{"formula": "Al(Me-amd)I2 adsorbed on Ni2Al3(10-11) with Al termination", "case": "Me-amd: N,N'-dimethylacetamidinate", "xc": "rev-vdW-DF2", "remark": "this method missed its lab check on binding energies; an adsorbate has partly split; some starts fell apart, so it may be short-lived", "harmonic ΔG_ads at 200 °C, 10 Pa [eV]": -1.08, "harmonic ΔG_ads at 300 °C, 10 Pa [eV]": -0.73, "harmonic ΔG_ads at 400 °C, 10 Pa [eV]": -0.38}